Simulation summary

non-crystalline SiO2 with free OH at an areal density of 1.4 nm⁻², etch step (*O)3Si(OH) + HF(g) + H2O(g) → (*O)2SiF(OH) + *OH + H2O(g) (HF breaking the Si-O back bond, with H2O as the proton's relay), reaction site: Si, initial bonds to O: 1.62, 1.63, 1.65 and 1.66 Å, bond broken: 1.66 Å, cell area: 1.45 nm²
functional: r²SCAN+rVV10
remark: one patch of a glass that a learned potential made; one site of one small amorphous model; the surface is metastable, as it has a lower form; charges from the smooth valence density
Bader effective charge of the reacting Si atom at the reaction's saddle point: 3.23 e
Bader effective charge of the reacting F atom at the reaction's saddle point: -0.81 e

Si2H6(ads) → 2 SiH3(ads) on Rh(111) with 6.0 preadsorbed Cl atoms per nm², supercell area of 1.01 nm²
functional: optB88-vdW//rev-vdW-DF2
remark: the same calculation in rev-vdW-DF2 missed its lab check on clean surfaces' barriers; a bond is so stretched that an adsorbate may be little more than its pieces; an adsorbed state may be short-lived; the path may rise further; only an estimate, as no saddle converged; further bonds break past the saddle
reverse reaction barrier with respect to separately adsorbed products: 2.86 eV

gas-phase reaction SiH(OMe)3 → Si(OMe)3 + H
functional: r²SCAN-D4//PBE0-D3(BJ)
enthalpy of bond dissociation at 298 K: 384.3 kJ/mol

wurtzite AlN doped with Y (16.7% of all cation sites), with the dopants filling adjacent c-planes in sequence, unstrained Al40Y8N48 supercell
functional: DFT-HSE06
remark: this method missed its lab check
calculated band gap (counting any defect levels): 4.1 eV

(2×1)-reconstructed Si0.5Ge0.5(100) surface with each dimer atom terminated by one hydrogen atom, etch step (*GeH)(*Si)2SiH + HF(g) → (*GeH)(*Si)SiHF + *SiH (HF breaking the Si-Si back bond), Si site, nearest neighbors before the step: H 1.49 Å, Si 2.35 Å, Si 2.36 Å, Ge 2.46 Å, bond broken: 2.36 Å, cell area: 1.22 nm²
functional: HSE06-D3(BJ)//r²SCAN+rVV10
remark: its k-points omit Γ, so the gap may be too wide; one random arrangement of the alloy
calculated pre-reaction bandgap of the thin slab with surface states: 2.07 eV
HOMO level of the slab before the etch step (E_vac = 0): -5.27 eV
pre-reaction lowest unoccupied energy level of the slab with respect to vacuum: -3.20 eV
calculated energy gap Eg of the thin slab with its surface states at the transition state: 2.08 eV
calculated gap between the highest occupied and lowest unoccupied levels of the thin slab with adsorbed products, including surface states: 2.14 eV

SiI2N(CH3)2* → SiIN(CH3)2* + I* on the Si-terminated TaSi2(10-12) surface
functional: r²SCAN+rVV10//rev-vdW-DF2
remark: the same calculation in rev-vdW-DF2 missed its lab check
transition-state energy relative to the adsorbed reactant: 0.44 eV

hydrolysis of the Ge–Si bond in the SiGe cluster model GeF3-SiH3 by H2O in aqueous solution, +3 explicit H2O, pure H2O, associative
functional: ωB97M-V/C-PCM//B3LYP-D4
remark: this method missed its lab check; no saddle was found, so a constrained structure stands in for it
activation free energy from the separated reactants to the first transition state (Ge–O bond formation) at 25 °C: 15.9 kJ/mol

added Mo atom in a-Zr41Si11N48, largest interstitial voids as initial sites, relaxed, arithmetic mean over sites
functional: DFT-r2SCAN
remark: not checked against measurements; a learned potential made the glass; the glass settled further at some sites
insertion energy relative to bulk Mo: 1.30 eV

gas-phase dissociative electron attachment e⁻ + AsH2(iPr) → AsH2 + iPr⁻
functional: CCSD(T)//ωB97X-D3(BJ)
remark: not checked against measurements
thermochemical threshold Eth(0 K): 2.69 eV

free-standing (001) slab of polar orthorhombic (Pca21) ZrO2 with 3 cation layers, bulk P ∥ c, clean slab, +/− faces set by P as cut
functional: PBEsol on r²SCAN+rVV10 geometries
remark: not checked against measurements
E_rel of the parent crystal (reference: bulk monoclinic P21/c): 52.3 meV per cation

gas-phase dissociation Cu(OH)(dmap)⁻ (rearranged) → Cu(OH)⁻ + dmap, dmap: 1-dimethylamino-2-propoxo
functional: ωB97M-V//ωB97X-D3(BJ)
remark: not checked against measurements; the double hybrid and the other functionals disagree
dissociation energy D_0: 4.14 eV

isolated neutral Na–Zr atom pair, most stable electronic state found, E = 0 for the dissociated atoms
functional: scalar-relativistic PBE0
remark: not checked against measurements
E_int at R = 1.8 Å: 4.019 eV
E_int at R = 2 Å: 1.915 eV
E_int at R = 2.2 Å: 0.761 eV
E_int at R = 2.4 Å: 0.069 eV
E_int at R = 2.6 Å: -0.342 eV
E_int at R = 2.8 Å: -0.565 eV